When rock-salt SrO in Fm-3m (-2.4% uniaxial strain along [111]) is calculated with rigid-ion Morse (force field), the strain energy is 2.242 meV per atom and the uniaxial stress (tension positive) is -1.699 GPa. When brookite TiO2 in Pbca, No. 61 (uniaxial [001] strain of +0.8%) is calculated with GFN1-xTB (tight binding), the strain energy is 0.368 meV per atom and the uniaxial stress (tension positive) is 1.524 GPa.